r2SCAN run on As4 Ba3 Mg2 (C2/m, no. 12) finished: shortest distance between two atoms = 2.500 Å
LDA run on Cd1 Cu4 Yb1 (F-43m, no. 216), neutral Yb_{Cd} defect, supercell size: 24 atoms, reference: pure elements (remark: doubtful: it includes the strain energy of another functional's geometry) finished: defect formation energy = -0.60 eV
MVS run on RhAl2 (P-62m), (10-10) surface, 6.1 Å film finished: density of states within about 0.2 eV of the Fermi level = 0.433 states/eV per atom
r2SCAN run on Ga3 N8 Sc5 (P2/m, no. 10), In_{Ga} defect (site 2 of 2), sublattice concentration 1/6 finished: substitution energy = 0.74 eV
PBEsol run on Rh4Ni5 (I4/mmm), (100) surface, 3.9 Å film finished: work function = 4.54 eV
HSE06 run on Ca2 Se4 Sr1 Y1 (P2/m, no. 10), neutral Ca_{Se} defect (next to 3 Ca, 2 Sr and 1 Y), supercell size: 32 atoms finished: density of states within about 0.4 eV of the Fermi level = 0.344 states/eV per atom
HSE06 run on Fe1 Ir1 Si2 Y1 (I-4m2, no. 119), Mn_{Fe} defect, sublattice concentration 1/5 finished: density of states within about 0.4 eV of the Fermi level = 0.285 states/eV per atom, spin polarisation near the Fermi level = -13.96 %, net spin moment of the cell = 4.6 μB, largest spin moment on one atom = 3.692 μB
PBEsol+SOC run on S2 Se2 Sn1 V1 (P2/m, no. 10), sheet, 1L finished: theoretical band gap = 0.00 eV